DFT results

Compound	Space group	System	Method	DOS within ~0.4 eV of E_F [states/eV per atom]
Mo3B2	P4/mbm	neutral H interstitial, 30-atom cell	r2SCAN	0.484
TaNbC2	P-3m1	-	PBEsol	0.337
ordered Hf0.5Zr0.5Mo2	F-43m	neutral vacancy on the Zr sublattice, calculated in a cell of 24 atoms	LAK	0.706
Si4CGe3	Amm2	Al dopant on a Si site (next to 2 C), 1 out of 16	GFN1-xTB (tight binding)	0.223